Computed values

formula & method & remark & enthalpy change of the reaction at 298 K [kJ/mol] \\
\hline
gas-phase reaction MoO2Et2 → MoO2HEt + C2H4 & r²SCAN-D4//PBE0-D3(BJ) & not checked against measurements & 131.8 \\